Computed values

We ran r²SCAN+U shifted to the HSE06 gap on Ni3OF5 (Pmn2_1) and found that its refractive index at 589 nm (along a) is 1.78, its refractive index at 589 nm (along b) is 1.72 and its refractive index at 589 nm (along c) is 1.72. When NaBa3TaS6 (R-3c) is calculated with r²SCAN+rVV10 shifted to the HSE06 gap, the refractive index at 589 nm (across c) is 2.94 and the refractive index at 589 nm (along c) is 2.80. We ran r²SCAN+U shifted to the HSE06 gap on Ni2FeTaO6 (R3) and found that its refractive index at 589 nm (across c) is 2.30 and its refractive index at 589 nm (along c) is 2.24. When LiTcO2F4 (P-42_1m) is calculated with r²SCAN+rVV10 shifted to the HSE06 gap, the refractive index at 589 nm (across c) is 1.99 and the refractive index at 589 nm (along c) is 1.96. When Ba2YInS5 (Cmc2_1) is calculated with r²SCAN+rVV10 shifted to the HSE06 gap, the refractive index at 589 nm (along a) is 2.45, the refractive index at 589 nm (along b) is 2.41 and the refractive index at 589 nm (along c) is 2.44. We ran r²SCAN shifted to the HSE06 gap on Cs4UO5 (I4/m) and found that its refractive index at 589 nm (across c) is 1.88 and its refractive index at 589 nm (along c) is 1.87. When ordered Na0.5Li0.5PbBr3 (R3) is calculated with r²SCAN shifted to the HSE06 gap+SOC, the refractive index at 589 nm (across c) is 2.25 and the refractive index at 589 nm (along c) is 2.20. We ran r²SCAN+rVV10 shifted to the HSE06 gap on KCeAgS3 (Cmcm) and found that its refractive index at 589 nm (along a) is 3.19, its refractive index at 589 nm (along b) is 2.52 and its refractive index at 589 nm (along c) is 3.44. When ordered Cs0.5K0.5EuBi (P4mm) is calculated with r²SCAN+rVV10 shifted to the HSE06 gap, the refractive index at 589 nm (across c) is 2.64 and the refractive index at 589 nm (along c) is 2.63. We ran r²SCAN+U+rVV10 shifted to the HSE06 gap on Rb3Mn2SnCl9 (P-3m1) and found that its refractive index at 589 nm (across c) is 1.89 and its refractive index at 589 nm (along c) is 1.90. We ran r²SCAN shifted to the HSE06 gap on K2PuO4 (I4/mmm) and found that its refractive index at 589 nm (across c) is 1.98 and its refractive index at 589 nm (along c) is 1.95. When BaZn2(AsO4)2 (P2_1/c) is calculated with r²SCAN shifted to the HSE06 gap, the refractive index at 589 nm (at 11° from c) is 1.68, the refractive index at 589 nm (at 13° from a) is 1.69 and the refractive index at 589 nm (along b) is 1.69. When Cs2NpI2Br4 (I4/mmm) is calculated with r²SCAN+rVV10 shifted to the HSE06 gap, the refractive index at 589 nm (across c) is 1.93 and the refractive index at 589 nm (along c) is 2.01. We ran r²SCAN shifted to the HSE06 gap on CsZnRuF6 (Imma) and found that its refractive index at 589 nm (along a) is 1.59, its refractive index at 589 nm (along b) is 1.64 and its refractive index at 589 nm (along c) is 1.59. We ran r²SCAN+rVV10 shifted to the HSE06 gap on FrTl5Cl6 (C2/m) and found that its refractive index at 589 nm (at 26° from a) is 2.06, its refractive index at 589 nm (along b) is 2.07 and its refractive index at 589 nm (at 45° from c) is 2.07. We ran r²SCAN+U shifted to the HSE06 gap on SrAg2CoF8 (P1) and found that its refractive index at 589 nm (at 29° from b) is 1.89, its refractive index at 589 nm (at 31° from a) is 2.04 and its refractive index at 589 nm (at 20° from c) is 2.46. When Mg2VBr6 (C2/m) is calculated with r²SCAN+U+rVV10 shifted to the HSE06 gap, the refractive index at 589 nm (at 35° from c) is 1.86, the refractive index at 589 nm (at 49° from a) is 1.90 and the refractive index at 589 nm (along b) is 1.90. We ran r²SCAN+rVV10 shifted to the HSE06 gap on Ba2SnTe4 (P21/c) and found that its refractive index at 589 nm (nearly perpendicular to the ab plane) is 3.19, its refractive index at 589 nm (at 7° from a) is 3.01 and its refractive index at 589 nm (along b) is 3.51. When Cs3Ho3PuS8 (R-3m) is calculated with r²SCAN+rVV10 shifted to the HSE06 gap, the refractive index at 589 nm (across c) is 2.48 and the refractive index at 589 nm (along c) is 2.13. When RbCuAuBr6 (P1) is calculated with r²SCAN+rVV10 shifted to the HSE06 gap, the refractive index at 589 nm (at 48° from b) is 1.95, the refractive index at 589 nm (at 41° from a) is 2.78 and the refractive index at 589 nm (at 45° from b) is 3.62. When Ca2MnSe3 (Cmcm) is calculated with r²SCAN+rVV10 shifted to the HSE06 gap, the refractive index at 589 nm (along a) is 2.53, the refractive index at 589 nm (along b) is 2.47 and the refractive index at 589 nm (along c) is 2.49. We ran r²SCAN+rVV10 shifted to the HSE06 gap on SrHg2Br6 (C2/m) and found that its refractive index at 589 nm (nearly perpendicular to the ab plane) is 2.05, its refractive index at 589 nm (along b) is 2.17 and its refractive index at 589 nm (at 5° from a) is 2.33. When ZnV2O6 (P-31m) is calculated with r²SCAN shifted to the HSE06 gap, the refractive index at 589 nm (across c) is 3.21 and the refractive index at 589 nm (along c) is 2.85. When C28H24HgN2O2S2 (P-1) is calculated with r²SCAN+rVV10 shifted to the HSE06 gap, the refractive index at 589 nm (at 22° from a) is 1.75, the refractive index at 589 nm (at 38° from b) is 1.95 and the refractive index at 589 nm (at 52° from b) is 1.99.